Computed values

Calculations on the (312) surface of Mn2GaGe [I4/mmm] with r²SCAN yield a surface energy per unit area of 0.98 J m⁻².
Calculations on W₂O₅I₂ [C2/c] with r²SCAN+D4 yield a density of 6.43 g/cc and a decomposition energy ΔE_d (compound minus competing phases) of 16 meV per atom.
With r²SCAN+rVV10, we obtain for BeGa2Te2 [Cm] a density of 5.34 g/cc, a decomposition energy ΔE_d (compound minus competing phases) of 30 meV per atom, an E_coh per atom of 3.31 eV/atom and a DOS at E_F of 0.07 per eV per atom.
Calculations on Ag₂CuF₆ (silver copper fluoride) [P2/m] with r²SCAN yield a mean atomic volume of 14.2 Å³ per atom.
With r²SCAN+rVV10, we obtain for Cd4TeSe3 [Cm] a magnetization M of 0.00 Bohr magnetons per atom.
Calculations on SrMnO2 [Cmc21] with r²SCAN yield an energy lowering from the most stable collinear to a spiral spin structure of 2.3 meV per magnetic atom, a spin-spiral rotation angle per unit length of 478 ° per nm, a modulation period of the spiral spin structure of 8 Å and a canting angle from collinear alignment of the spin spiral's closest spins that rotate relative to each other of 25 degrees.
With r²SCAN+rVV10, we obtain for hexagonal Sb₂Te [P3̄m1] a ΔH_f of -0.07 eV/atom.
Calculations on TiRuO₄ (titanium ruthenium oxide) [P2₁/c] with r²SCAN+U yield a modulus of elasticity in shear of 106 GPa and a Young's modulus of 278 GPa.
Calculations on lithium superoxide [Cccm] with HSE yield a computed energy band gap of 2.77 eV.
Calculations on Nb4Fe5Sb4 [P-43m] (double counting: fixed, bands: r2scan, kelvin: 600) with r²SCAN+DMFT at 600 K with a fixed double counting yield a share of the density of states projected onto magnetic ions at the poorer gap edge in dynamical mean-field theory (0 if there is no gap or a wide band sets it) of 4 %.
Calculations on AgZn₃ScSe₅ (silver zinc scandium selenide) [P3m1] with r²SCAN+rVV10 yield a mean atomic volume of 22.2 Å³ per atom.
Calculations on Ti₂FeRh₂Sn₂ intermetallic [R3m] with r²SCAN yield a bulk modulus B of 130 GPa.
Calculations on V₄CrRh intermetallic [Cmmm] with r²SCAN yield a ΔH_f of -0.23 eV/atom.
With r²SCAN, we obtain for FeMo2O4 [Ima2] a bulk modulus B of 181 GPa.
Calculations on CuPtS₂ (copper platinum sulfide) [Pnnm] with r²SCAN+rVV10 yield a density of 7.70 g/cc, a decomposition energy ΔE_d (compound minus competing phases) of 67 meV per atom, an E_coh per atom of 4.44 eV/atom and a DOS at E_F of 0.66 per eV per atom.
With GGA-PBEsol, we obtain for HfSc₇O₄N₄ [P4/mmm] a mean atomic volume of 10.9 Å³ per atom.